Calculated properties

In3AlAs4 in P-43m, Rh on Al's site, an ordered alloy, in the growth that favours it most, with chemical potentials relative to the elements of -1.31 eV for Rh and -0.99 eV for Al by r²SCAN+rVV10 with HSE06 band edges (remark: not checked against measurements) => defect formation energy ΔHD,q (q = +2, EF = EV) 1.98 eV, defect formation energy ΔHD,q (q = +1, EF = EV) 2.21 eV, defect formation energy ΔHD,q (q = 0, EF = EV) 2.74 eV, defect formation energy ΔHD,q (q = -1, EF = EV) 3.55 eV, defect formation energy ΔHD,q (q = -2, EF = EV) 4.99 eV, formation energy with the Fermi level at midgap 2.72 eV
amorphous In-Ga-Zn oxide (In:Ga:Zn = 3:2:1), O atom (bonded to 2 In and 1 Ga; 3.09 Å from the defect) at an O vacancy holding one H (charge +1; as H on metal; the missing O was bonded to 1 In, 1 Ga and 2 Zn; nearest metals In at 2.0 Å, Zn at 2.1 Å, Zn at 2.3 Å, Ga at 2.5 Å and In at 3.6 Å) by LAK on r²SCAN geometries (remark: such values missed their lab check; a learned potential made the glass; includes a lasting rearrangement of the glass) => ¹⁷O NMR quadrupolar coupling parameter C_Q 3.54 MHz